CrS6Sc3 (R-3, #148) by r2SCAN and HSE06 => εs 16.9
α-iron tetraphosphide, absolute temperature 300 K by r2SCAN => cutoff frequency for 50% of the phonon heat transport in 100 nm grains 162 1/cm, cutoff frequency for 90% of the phonon heat transport in 100 nm grains 268 1/cm
zinc tungstate (ZnWO4) (C2/c, #15) by r2SCAN+rVV10 => one-dimensional r.m.s. amplitude of vibration of zinc atoms at 0 K 0.045 angstrom, one-dimensional r.m.s. amplitude of vibration of tungsten atoms at 0 K 0.029 angstrom, one-dimensional r.m.s. amplitude of vibration of oxygen atoms at 0 K 0.056 angstrom
skutterudite iridium triantimonide by r2SCAN => max. polar LO freq. 212 1/cm